Computed values

Crystal	Symmetry	Method	Result
Sr2MgWO6 (strontium magnesium tungstate)	I4/m, tetragonal	HSE06	magnetization M 0.0 Bohr magnetons per atom
CHf2N4	P-3m1, trigonal	r2SCAN	formation energy from the elements -1.3 eV atom⁻¹